Crystal & System & Method & Remark & Resistivity from phonon scattering [μΩ cm] & Resistivity added by wall scattering (10 nm wide trench) [μΩ cm] & Resistivity added by wall scattering (20 nm wide trench) [μΩ cm] & Resistivity added by grain-boundary scattering (10 nm wide trench) [μΩ cm] & Resistivity added by grain-boundary scattering (20 nm wide trench) [μΩ cm] \\
\hline
a polycrystalline fcc Rh interconnect line with no liner & trench twice as deep as wide, 295 K, diffuse walls, grains as long as the conductor is wide & r2SCAN + a Boltzmann-Landauer line model & not checked against measurements; some of the line model's inputs missed their lab checks; the functionals differ widely on the bulk resistivity & 4.50 & 2.28 & 1.09 & 4.18 & 2.09 \\
polycrystalline fcc Al interconnect line with no liner & trench AR 2, 295 K, non-specular walls, grains one line-width long & r2SCAN + a Boltzmann-Landauer line model & not checked against measurements; some of the line model's inputs missed their lab checks & 2.15 & 3.87 & 1.92 & 3.88 & 1.94 \\